Simulation summary

With r²SCAN+rVV10, we obtain for polar orthorhombic (Pca21) ZrO2 with Mg on 3.12% of the cation sites and compensating vacancies on 1.56% of the O sites (clamped to the polar phase's (001) plane at +2% biaxial strain, in its own lowest orientation, one quasi-random Zr31MgO63 cell) an average Bader charge of Mg of 1.77 e, an average Bader charge of Zr of 2.69 e and an average Bader charge of O of -1.35 e. With r²SCAN+rVV10, we obtain for HfO$_2$ in the tetragonal P42/nmc structure with Mg replacing 3.12% of the cations, charge-balanced by vacancies on 1.56% of the O sites (in-plane lattice fixed to the polar phase's (111) plane at -2% biaxial strain, most stable orientation of this phase, one Hf$_{31}$MgO$_{63}$ special quasirandom structure) (remark: the tetragonal cell is distorted, and is tetragonal only on average) an average Bader charge of Mg of 1.76 e, an average Bader charge of Hf of 2.73 e and an average Bader charge of O of -1.37 e. With r²SCAN+rVV10, we obtain for antipolar orthorhombic (Pbca) Hf0.5Zr0.5O2 with Mg on 3.12% of the cation sites and compensating vacancies on 1.56% of the O sites (clamped to the polar phase's (001) plane at -3% biaxial strain, in its own lowest orientation, one quasi-random Zr16Hf15MgO63 cell) an average Bader charge of Mg of 1.77 e, an average Bader charge of Hf of 2.72 e, an average Bader charge of Zr of 2.68 e and an average Bader charge of O of -1.36 e.